{"compound": "tetragonal Sr2RhPd3Ga4", "space_group": "#115", "method": "r²SCAN", "Im ε_inter at ħω = 0.5 eV": 89, "Im ε_inter at ħω = 0.75 eV": 73, "Im ε_inter at ħω = 1 eV": 38, "Im ε_inter at ħω = 1.25 eV": 32, "Im ε_inter at ħω = 1.5 eV": 22, "Im ε_inter at ħω = 2 eV": 14}
{"compound": "LaY2Bi3", "space_group": "Immm", "method": "r²SCAN+rVV10", "Im ε_inter at ħω = 0.5 eV": 2.2, "Im ε_inter at ħω = 0.75 eV": 3.2, "Im ε_inter at ħω = 1 eV": 12, "Im ε_inter at ħω = 1.25 eV": 15, "Im ε_inter at ħω = 1.5 eV": 13, "Im ε_inter at ħω = 2 eV": 12}
{"compound": "tetragonal CrCoNi2", "space_group": "#119", "method": "r²SCAN", "Im ε_inter at ħω = 3 eV": 21, "Im ε_inter at ħω = 5 eV": 6.1}
{"compound": "triclinic CdBiSb", "space_group": "#2", "method": "r²SCAN+rVV10", "Im ε_inter at ħω = 3 eV": 16, "Im ε_inter at ħω = 5 eV": 4.3}
{"compound": "tetragonal HfAu3", "space_group": "#139", "method": "r²SCAN", "Im ε_inter at ħω = 0.5 eV": 42, "Im ε_inter at ħω = 0.75 eV": 48, "Im ε_inter at ħω = 1 eV": 34, "Im ε_inter at ħω = 1.25 eV": 20, "Im ε_inter at ħω = 1.5 eV": 15, "Im ε_inter at ħω = 2 eV": 13}
{"compound": "orthorhombic Co2Ni", "space_group": "#71", "method": "r²SCAN", "Im ε_inter at ħω = 3 eV": 16, "Im ε_inter at ħω = 5 eV": 4.0}
{"compound": "orthorhombic La2YBi3", "space_group": "#71", "method": "r²SCAN+rVV10", "Im ε_inter at ħω = 3 eV": 13, "Im ε_inter at ħω = 5 eV": 10}
{"compound": "trigonal Ta4Ga2CN", "space_group": "#164", "method": "r²SCAN", "Im ε_inter at ħω = 3 eV": 21, "Im ε_inter at ħω = 5 eV": 8.7}
{"compound": "monoclinic Pd8Pt2Bi", "space_group": "#12", "method": "r²SCAN", "Im ε_inter at ħω = 3 eV": 11, "Im ε_inter at ħω = 5 eV": 5.1}
{"compound": "rhombohedral Ca2Zn12Ga5", "space_group": "#166", "method": "r²SCAN", "Im ε_inter at ħω = 0.5 eV": 137, "Im ε_inter at ħω = 0.75 eV": 102, "Im ε_inter at ħω = 1 eV": 76, "Im ε_inter at ħω = 1.25 eV": 65, "Im ε_inter at ħω = 1.5 eV": 50, "Im ε_inter at ħω = 2 eV": 34}
{"compound": "trigonal Zr10Si7", "space_group": "#162", "method": "r²SCAN", "Im ε_inter at ħω = 3 eV": 14, "Im ε_inter at ħω = 5 eV": 11}
{"compound": "Sc3Rh7As4", "space_group": "C2/m", "method": "r²SCAN", "Im ε_inter at ħω = 3 eV": 16, "Im ε_inter at ħω = 5 eV": 7.6}
{"compound": "tetragonal La2EuSi2", "space_group": "#127", "method": "r²SCAN", "Im ε_inter at ħω = 3 eV": 11, "Im ε_inter at ħω = 5 eV": 7.7}
{"compound": "cubic TaCo2Zn", "space_group": "#225", "method": "r²SCAN", "Im ε_inter at ħω = 3 eV": 22, "Im ε_inter at ħω = 5 eV": 8.6}
{"compound": "tetragonal Ta2NbFe3", "space_group": "#123", "method": "r²SCAN", "Im ε_inter at ħω = 0.5 eV": 31, "Im ε_inter at ħω = 0.75 eV": 26, "Im ε_inter at ħω = 1 eV": 29, "Im ε_inter at ħω = 1.25 eV": 35, "Im ε_inter at ħω = 1.5 eV": 27, "Im ε_inter at ħω = 2 eV": 22}
{"compound": "BaCa2Ir", "space_group": "Cmcm", "method": "r²SCAN+rVV10", "Im ε_inter at ħω = 3 eV": 8.9, "Im ε_inter at ħω = 5 eV": 3.6}
{"compound": "orthorhombic Hf3Pd4Ge2Si2", "space_group": "#71", "method": "r²SCAN", "Im ε_inter at ħω = 3 eV": 15, "Im ε_inter at ħω = 5 eV": 9.9}
{"compound": "rhombohedral InHfS2", "space_group": "#160", "method": "r²SCAN", "Im ε_inter at ħω = 0.5 eV": 17, "Im ε_inter at ħω = 0.75 eV": 28, "Im ε_inter at ħω = 1 eV": 24, "Im ε_inter at ħω = 1.25 eV": 9.6, "Im ε_inter at ħω = 1.5 eV": 3.2, "Im ε_inter at ħω = 2 eV": 1.2}
{"compound": "hexagonal NbPtCu", "space_group": "#187", "method": "r²SCAN", "Im ε_inter at ħω = 3 eV": 19, "Im ε_inter at ħω = 5 eV": 9.1}
{"compound": "tetragonal SrRuIrSi2", "space_group": "#119", "method": "r²SCAN", "Im ε_inter at ħω = 3 eV": 12, "Im ε_inter at ħω = 5 eV": 7.0}
{"compound": "tetragonal Hf2Ni9Ge", "space_group": "#123", "method": "r²SCAN", "Im ε_inter at ħω = 3 eV": 17, "Im ε_inter at ħω = 5 eV": 9.4}
{"compound": "monoclinic HfZr4N", "space_group": "#15", "method": "r²SCAN", "Im ε_inter at ħω = 0.5 eV": 57, "Im ε_inter at ħω = 0.75 eV": 49, "Im ε_inter at ħω = 1 eV": 38, "Im ε_inter at ħω = 1.25 eV": 29, "Im ε_inter at ħω = 1.5 eV": 27, "Im ε_inter at ħω = 2 eV": 24}
{"compound": "Mg4In3Bi4", "space_group": "Immm", "method": "r²SCAN+rVV10", "Im ε_inter at ħω = 3 eV": 20, "Im ε_inter at ħω = 5 eV": 4.3}
{"compound": "tetragonal Nb4Ru5Al", "space_group": "#123", "method": "r²SCAN", "Im ε_inter at ħω = 0.5 eV": 103, "Im ε_inter at ħω = 0.75 eV": 52, "Im ε_inter at ħω = 1 eV": 27, "Im ε_inter at ħω = 1.25 eV": 21, "Im ε_inter at ħω = 1.5 eV": 23, "Im ε_inter at ħω = 2 eV": 28}
{"compound": "orthorhombic Ca2Au4Al3", "space_group": "#64", "method": "r²SCAN", "Im ε_inter at ħω = 0.5 eV": 112, "Im ε_inter at ħω = 0.75 eV": 75, "Im ε_inter at ħω = 1 eV": 49, "Im ε_inter at ħω = 1.25 eV": 35, "Im ε_inter at ħω = 1.5 eV": 27, "Im ε_inter at ħω = 2 eV": 17}
{"compound": "cubic Nb6WRh", "space_group": "#200", "method": "r²SCAN", "Im ε_inter at ħω = 0.5 eV": 113, "Im ε_inter at ħω = 0.75 eV": 82, "Im ε_inter at ħω = 1 eV": 68, "Im ε_inter at ħω = 1.25 eV": 56, "Im ε_inter at ħω = 1.5 eV": 41, "Im ε_inter at ħω = 2 eV": 35}
{"compound": "monoclinic Mg4PtBi", "space_group": "#15", "method": "r²SCAN", "Im ε_inter at ħω = 3 eV": 13, "Im ε_inter at ħω = 5 eV": 4.2}
{"compound": "orthorhombic Ca6AuGa5", "space_group": "#65", "method": "r²SCAN", "Im ε_inter at ħω = 3 eV": 7.0, "Im ε_inter at ħω = 5 eV": 4.3}
{"compound": "CsCl-type ZrIr", "method": "r²SCAN", "Im ε_inter at ħω = 0.5 eV": 29, "Im ε_inter at ħω = 0.75 eV": 29, "Im ε_inter at ħω = 1 eV": 28, "Im ε_inter at ħω = 1.25 eV": 14, "Im ε_inter at ħω = 1.5 eV": 9.1, "Im ε_inter at ħω = 2 eV": 5.3}
{"compound": "tetragonal Sc5As4S", "space_group": "#87", "method": "r²SCAN", "Im ε_inter at ħω = 0.5 eV": 1.9, "Im ε_inter at ħω = 0.75 eV": 1.1, "Im ε_inter at ħω = 1 eV": 2.7, "Im ε_inter at ħω = 1.25 eV": 6.1, "Im ε_inter at ħω = 1.5 eV": 8.6, "Im ε_inter at ħω = 2 eV": 10}
{"compound": "orthorhombic Cu3Au3Al2", "space_group": "#71", "method": "r²SCAN", "Im ε_inter at ħω = 3 eV": 9.4, "Im ε_inter at ħω = 5 eV": 4.7}
{"compound": "orthorhombic Pd6Cu5P", "space_group": "#71", "method": "r²SCAN", "Im ε_inter at ħω = 0.5 eV": 64, "Im ε_inter at ħω = 0.75 eV": 47, "Im ε_inter at ħω = 1 eV": 38, "Im ε_inter at ħω = 1.25 eV": 30, "Im ε_inter at ħω = 1.5 eV": 28, "Im ε_inter at ħω = 2 eV": 17}